{"formula": "Ra₂LaOsO₆", "sg": "No. 225", "case": "(110) face, 6.1 Å film", "xc": "DFT (PBEsol)", "remark": "not the ground state", "surface energy [J/m2]": 1.08}
{"formula": "CsK3V4N8", "sg": "P-4m2", "xc": "WC", "remark": "doubtful", "hole mass (harmonic mean over directions) [m_e]": 0.253}
{"formula": "AgNCO", "sg": "No. 11", "xc": "DD-r²SCANH", "calculated widest gap near the Fermi level [eV]": 5.700, "calculated gap between filled and empty levels [eV]": 5.700}
{"formula": "Ti₄Nb₄Mo₄CoCu₃", "sg": "No. 215", "xc": "AM05", "remark": "doubtful: it includes the strain energy of another functional's geometry", "energy of mixing from TiNbMoCo and TiNbMoCu in the F-43m structure [meV/atom]": 9.892}
{"formula": "ordered Ta₀.₃₇₅Nb₀.₆₂₅P", "sg": "No. 8", "xc": "hybrid DFT (HSE06)", "density of states within about 0.4 eV of the Fermi level [states/eV per atom]": 0.130}
{"formula": "La₂Rh₂Au", "sg": "No. 10", "xc": "PBEsol+DMFT", "calculated band gap [eV]": 0.00}
{"formula": "TaW₂MoAs₆", "sg": "No. 8", "case": "neutral vacant W site (6-fold site), 30-atom cell", "xc": "DFT (PBEsol)", "density of states within about 0.4 eV of the Fermi level [states/eV per atom]": 0.418}
{"formula": "ZrZn₃", "sg": "No. 194", "case": "Nb substituting for Zr, 1 in 6", "xc": "r²SCAN+SOC", "density of states within about 0.4 eV of the Fermi level [states/eV per atom]": 0.371}
{"formula": "MgSc₂Ge₂", "sg": "No. 127", "case": "(101) face, 12.0 Å film", "xc": "r²SCAN+D3(BJ)-ATM", "work function [eV]": 3.51}
{"formula": "Co₃Si", "sg": "No. 139", "case": "(100) face, 7.1 Å film", "xc": "hybrid DFT (HSE06)", "density of states within about 0.2 eV of the Fermi level [states/eV per atom]": 0.185, "spin polarisation near the Fermi level [%]": 55.23, "largest spin moment on one atom [μB]": 1.828}
{"formula": "SrMgGa₄", "sg": "No. 187", "xc": "HISS", "density of states within about 0.2 eV of the Fermi level [states/eV per atom]": 0.212}
{"formula": "Hf6NiPd5Ga6", "sg": "P-6", "case": "close pair", "xc": "PBEsol+DMFT", "largest lasting moment of a d shell in the paramagnet [μB]": 0.029, "largest instantaneous moment of a d shell [μB]": 1.058}